According to r²SCAN+rVV10, germanium-doped ZrO2, antipolar orthorhombic phase (Pbca), dopant concentration 6.25% of cation sites (clamped to the polar phase's (001) plane at -1% biaxial strain, in its own lowest orientation, one quasi-random Zr30Ge2O64 cell) has an effective coordination number of Ge of 5.8, a mean bond length of Ge of 1.946 Å, an effective coordination number of Zr of 6.8, a mean bond length of Zr of 2.145 Å, an effective coordination number of O of 3.3 and a mean bond length of O of 2.126 Å. According to r²SCAN+rVV10, germanium-doped Hf0.5Zr0.5O2 in the polar Pca2_1 phase, Ge on 6.25% of cation sites (clamped to the polar phase's (001) plane at -2% biaxial strain, in its own lowest orientation, one quasi-random Hf15Zr15Ge2O64 cell) has an effective coordination number of Ge of 5.7, a mean bond length of Ge of 1.925 Å, an effective coordination number of Hf of 6.5, a mean bond length of Hf of 2.120 Å, an effective coordination number of Zr of 6.5 and a mean bond length of Zr of 2.140 Å.